1. Hf2PtZn [Amm2]: DFT-r2SCAN N(EF) 0.71 per eV per atom